First-principles data

Crystal & Symmetry & Functional & Mixing enthalpy with respect to P63mc CdSe and P63mc MgSe [meV atom⁻¹] \\
\hline
Mg2CdSe3 & Cmc21 & PET-OMAD-S (machine-learned potential) & 2.994 \\